DFT results

Within WC, NbRh₂Zn (I4/mmm) is found to have a DOS within ~0.2 eV of EF of 0.385 states/eV per atom and a mean magnitude of the group velocity on the Fermi surface of 5.606 10⁵ m/s. PbAg₂Se₂ (P3̄m1) was studied in PBEsol, where its bulk modulus K equals 62 GPa. HfZrLiZn (P4mm) was studied in PBEsol (remark: without LO-TO splitting), where its highest optical phonon frequency at Γ equals 427 cm-1. WReSSe₃ (Pmn2₁) was studied in HSE06, where its calculated electronic band gap equals 0.0 eV.